Calculated properties

Crystal	Space group	System	Functional	Result	expt.
neon (Ne)	Fm-3m	at 4.5 GPa	HSE06+D3	mean electron mass 0.71 electron masses	Ne (solid, Fm-3m) at ambient pressure: electron mass = 0.5 m_e (from Wannier series of Xe impurity, impurity exciton spectra)
MgZn5SiO8	Immm	-	SevenNet-0 (machine-learned potential)	bulk modulus 143 GPa	-